Calculated properties

crystal & space group & system & theory & remark & result \\
\hline
the reaction CHCC* → CH* + C2* on Al/Cu-terminated η2-CuAl(001) (axes b < c < a) & - & - & harmonic transition-state theory on RPBE//rev-vdW-DF2 & the surface itself rearranges; a much lower path may exist & log10 of the forward rate constant in s⁻¹ (200 °C) -8.6; log10 of the forward rate constant in s⁻¹ (300 °C) -4.8; log10 of the forward rate constant in s⁻¹ (400 °C) -2.1; log10 of the backward rate constant in s⁻¹ (300 °C, per site at unit coverages) -0.5 \\
In-Ga-Zn oxide (amorphous, 3:2:1 metal atomic ratio) & - & O atom (bonded to 2 In and 2 Ga; 3.35 Å from the defect) at an O vacancy (charge +2; the missing O was bonded to 1 In, 1 Ga and 2 Zn; nearest metals In at 2.2 Å, Zn at 2.3 Å, Ga at 2.5 Å, Zn at 2.6 Å and In at 3.6 Å) & HSE06 on r2SCAN geometries & such values missed their lab check; a learned potential made the glass; includes a lasting rearrangement of the glass & quadrupole coupling C_Q of ¹⁷O 3.20 MHz \\
NbSi$_2$ & P6$_2$22 & silver at the niobium position (AgNb), rich limits set by the pure elements or spontaneous vacancies, ignoring other compounds & optB86b-vdW on r2SCAN geometries & not checked against measurements & solution energy (Nb-rich, Ag from bulk Ag) 3.65 eV; solution energy (Si-rich, Ag from bulk Ag) 2.05 eV \\
In-Ga-Zn oxide (amorphous, 1:1:4 metal atomic ratio) & - & O vacancy (charge +1) & DFT (r2SCAN) & not checked against measurements; a learned potential made the glass; such forms are almost never the stable ones; some sites may ionize in a larger cell & standard deviation of the whole ESR pattern from In, Ga and H hyperfine splittings (mean over 22 sites) 71.5 mT; standard deviation of the whole ESR pattern from In, Ga and H hyperfine splittings (lowest of 22 sites) 3.4 mT; standard deviation of the whole ESR pattern from In, Ga and H hyperfine splittings (highest of 22 sites) 402.8 mT; scatter (1σ) of the standard deviation of the whole ESR pattern from In, Ga and H hyperfine splittings (over 22 sites) 91.0 mT \\